First-principles data

| crystal | symmetry | system | theory | remark | WF [eV] |
|---|---|---|---|---|---|
| ScGe3 | Cmcm | (001) surface, 9.5 Å film | DFT-LDA | - | 4.3 |
| TaAs2 | C2/m | (010) surface, 6.7 Å film | GGA-PBEsol | doubtful | 4.7 |